{"formula": "Ba4Po3Te", "sg": "No. 221", "xc": "optPBE-vdW", "longitudinal speed of sound in a polycrystal [km/s]": 2.877, "transverse speed of sound in a polycrystal [km/s]": 1.644, "elastic Debye temperature [K]": 151.6}
{"formula": "Ga3AlPN3", "sg": "Pm", "xc": "PBEsol", "longitudinal speed of sound in a polycrystal [km/s]": 7.229, "transverse speed of sound in a polycrystal [km/s]": 4.063, "elastic Debye temperature [K]": 571.6}
{"formula": "ordered AlP0.75As0.25", "sg": "No. 38", "xc": "optPBE-vdW", "longitudinal speed of sound in a polycrystal [km/s]": 7.253, "transverse speed of sound in a polycrystal [km/s]": 4.174, "elastic Debye temperature [K]": 495.3}
{"formula": "V2Ni2PtPd", "sg": "No. 25", "xc": "PBEsol", "longitudinal speed of sound in a polycrystal [km/s]": 5.736, "transverse speed of sound in a polycrystal [km/s]": 2.961, "elastic Debye temperature [K]": 424.4}
{"formula": "AgZn2AlSe3S", "sg": "No. 8", "xc": "PBEsol", "longitudinal speed of sound in a polycrystal [km/s]": 4.471, "transverse speed of sound in a polycrystal [km/s]": 2.223, "elastic Debye temperature [K]": 263.8}
{"formula": "AuPbBi", "sg": "No. 216", "xc": "MACE-MPA-0 (machine-learned potential)", "longitudinal speed of sound in a polycrystal [km/s]": 2.364, "transverse speed of sound in a polycrystal [km/s]": 0.914, "elastic Debye temperature [K]": 99.77}
{"formula": "LiTaRuSn", "sg": "No. 216", "xc": "PET-MAD-S 1.6+D3(BJ) (machine-learned potential)", "longitudinal speed of sound in a polycrystal [km/s]": 5.001, "transverse speed of sound in a polycrystal [km/s]": 2.520, "elastic Debye temperature [K]": 339.3}
{"formula": "Y2Co2In", "sg": "No. 71", "xc": "PBEsol", "longitudinal speed of sound in a polycrystal [km/s]": 4.569, "transverse speed of sound in a polycrystal [km/s]": 2.308, "elastic Debye temperature [K]": 288.2}
{"formula": "MgLu3N", "sg": "No. 221", "xc": "PET-OMAD-S (machine-learned potential)", "longitudinal speed of sound in a polycrystal [km/s]": 4.189, "transverse speed of sound in a polycrystal [km/s]": 2.454, "elastic Debye temperature [K]": 296.8}
{"formula": "BaCaSeS", "sg": "No. 1", "xc": "PBEsol", "longitudinal speed of sound in a polycrystal [km/s]": 4.524, "transverse speed of sound in a polycrystal [km/s]": 2.596, "elastic Debye temperature [K]": 281.6}
{"formula": "Ti2NbGa", "sg": "No. 225", "xc": "PET-OMat-S (machine-learned potential)", "longitudinal speed of sound in a polycrystal [km/s]": 5.302, "transverse speed of sound in a polycrystal [km/s]": 2.522, "elastic Debye temperature [K]": 330.9}
{"formula": "MgPdF6", "sg": "No. 225", "xc": "SevenNet-l3i5 (machine-learned potential)", "longitudinal speed of sound in a polycrystal [km/s]": 5.828, "transverse speed of sound in a polycrystal [km/s]": 2.883, "elastic Debye temperature [K]": 388.4}
{"formula": "Al2Si2S5O", "sg": "No. 8", "xc": "HISS", "longitudinal speed of sound in a polycrystal [km/s]": 7.732, "transverse speed of sound in a polycrystal [km/s]": 4.487, "elastic Debye temperature [K]": 573.3}
{"formula": "ZrVB4", "sg": "No. 71", "xc": "PBEsol", "longitudinal speed of sound in a polycrystal [km/s]": 10.00, "transverse speed of sound in a polycrystal [km/s]": 6.374, "elastic Debye temperature [K]": 1004}
{"formula": "ordered SiSe0.5S1.5", "sg": "No. 5", "xc": "r2SCAN", "longitudinal speed of sound in a polycrystal [km/s]": 4.530, "transverse speed of sound in a polycrystal [km/s]": 2.750, "elastic Debye temperature [K]": 316.5}
{"formula": "PdPtAuCu2", "sg": "No. 8", "xc": "PBEsol", "longitudinal speed of sound in a polycrystal [km/s]": 4.203, "transverse speed of sound in a polycrystal [km/s]": 1.815, "elastic Debye temperature [K]": 253.5}